DFT results

According to r2SCAN+rVV10, KAgTeS3 (P2_1/c, monoclinic) has an enthalpy of formation of -0.5 eV/atom.
According to r²SCAN, Ti4MoC5 (P6_3/mmc, hexagonal) has a mean atomic volume of 10 Å³ per atom.